rhombohedral RbNaB2Cl8 [#166]
functional: r2SCAN+rVV10
electron mass (in the ab plane): 0.77 m_e
electron mass (along c): 1.1 m_e

triclinic C30H22N2O2S4 [#2]
functional: r2SCAN+rVV10
electron mass (along b): 8.2 m_e

monoclinic NiMn2Cl6 [#12]
functional: r2SCAN+U+rVV10
electron mass (along b): 2.5 m_e
electron mass (at 2° from c): 30 m_e

NH4AgMoSe4 [P1]
functional: r2SCAN+rVV10
electron mass (at 5° from [1−10]): 1.8 m_e
electron mass (at 6° from the normal to the ab plane): 2.3 m_e
electron mass (at 6° from [110]): 2.7 m_e